Computed values

| compound | symmetry | method | result |
|---|---|---|---|
| LaPdP | P6<sub>3</sub>/mmc, no. 194 | PBE | ρ 7.20 g cm⁻³; E<sub>hull</sub> (compound itself excluded from the hull) -105 meV per atom; crystal binding energy relative to isolated atoms 5.13 eV per atom; DOS at the Fermi level 0.20 per eV per atom |
| ordered TlAgTe<sub>0.5</sub>S<sub>0.5</sub> | Pm, no. 6 | r2SCAN+rVV10 | ρ 8.48 g cm⁻³; E<sub>hull</sub> (compound itself excluded from the hull) 24 meV per atom; crystal binding energy relative to isolated atoms 3.01 eV per atom |